Simulation summary

Compound & Space group & System & Theory & Remark & ¹²¹Sb nuclear quadrupole coupling constant [MHz] & net unpaired spin inside the atomic Voronoi polyhedron [electrons] \\
\hline
β-trisilicon tetranitride & - & Sb_N, charge +1, spin 1/2, on the N site with 3 Si at a mean 1.74 Å, about Cs symmetry, nucleus: Sb with 3 Si at 2.41 to 2.61 Å and 2 N at 2.69 Å, part of the defect and with the most spin & r2SCAN on HSE06 geometries & this charge is never the stable one & -409 & 0.348 \\
diamond cubic elemental silicon & - & nearest-neighbor Sb_Si–Zn_Si pair, charge 0, spin 1/2, about Cs symmetry, nucleus: Sb with 3 Si at 2.54 Å and 1 Zn at 2.57 Å, part of the defect, 3.91 Å from the atom with the most spin & DD-PBE0 on HSE06 geometries & probably depends on the cell's size & 284 & 0.005 \\
monoclinic ZrO2 & P21/c & Sb on Zr's site, charge 0, spin 1/2, about C1 symmetry, nucleus: Sb with 6 O at 2.01 to 2.30 Å, part of the defect and with the most spin & DD-PBE0 on HSE06 geometries & this charge is never the stable one & 127 & 0.328 \\
wurtzite GaN & P63mc & Sb on N's site, charge +2, spin 1, about C1 symmetry, nucleus: Sb with 4 Ga at 2.44 to 2.55 Å, part of the defect and with the most spin & PBEsol on HSE06 geometries & the ground state is unsure & 619 & 0.698 \\
α-Al2O3 & R-3c & Sb on Al's site, charge +1, spin 1/2, about C3 symmetry, nucleus: Sb with 6 O at 2.03 to 2.11 Å, part of the defect and with the most spin & PBEsol on HSE06 geometries & this charge is never the stable one & -14.0 & 0.312 \\